Calculated properties

When glassy (HfO2)0.633(Lu2O3)0.19(La2O3)0.076(SiO2)0.101 is calculated with r2SCAN+rVV10 (remark: a learned potential made the glass), the 300 K min. thermal conductivity (Cahill-Pohl) is 0.86 W/mK, the Cahill-Pohl lower limit to the thermal conductivity at high T is 0.95 W/mK, the longitudinal sound velocity is 4.66 km/s and the transverse speed of sound is 2.44 km/s.